Simulation summary

[rev-vdW-DF2] SnTa2CGe2 (space group P3m1): volume = 19.1 Å³ per atom
[rev-vdW-DF2] MnS2 (space group Pa-3): lattice constant a = 5.496 Å, density = 4.763 g/cm³, mean distance to the nearest neighbour = 2.281 Å, shortest distance from Mn to another atom = 2.288 Å [experimental value: MnS2 (hauerite, Pa-3): density 3.5 g/cm³ (specific gravity of mineral)]
[PBEsol] SrNiOTe (space group Cmcm), at 4 GPa: volume = 19.2 Å³ per atom
[HSEsol] MnTiO3-I (remark: not the ground state): largest spin moment on one atom = 4.524 μB [experimental value: ordered moment 4.55 μB (I, for Mn, neutron diffraction)]